Computed values

formula & space group & method & hyperbolic window width [eV] & absorptive part ε$_{2}$ of the interband dielectric function averaged from 800 to 2500 nm \\
\hline
In$_{3}$La$_{2}$Ca & P$\bar{3}$m1 & r²SCAN & 0.00 & 30 \\